AlB4N4P [Cm], at 5 GPa; GFN1-xTB (tight binding); theoretical band gap: 0.24 eV